First-principles data

compound, functional, remark, result
P42/nmc HfO2(001)/P41212 SiO2(001) heterojunction, r2SCAN+rVV10 with HSE06 band edges, -, valence offset (film less substrate) 0.74 eV; conduction offset (film less substrate) -0.51 eV
Nb3In/CdSe(0001) stack, r2SCAN, -, interface energy 0.14 J/m²
"interface between largely disordered Zn3Ir and a-Al2O3, interfacial oxygen 4.5 nm⁻²", r2SCAN, a learned potential made the glass, work function of the parted electrode 5.015 eV
Pnnm RuAs2(010) on Pmc21 AlInN2(100) [wurtzite (11-20)], r2SCAN+rVV10 with HSE06 band edges, -, valence offset (film less substrate) 1.15 eV; conduction offset (film less substrate) -0.37 eV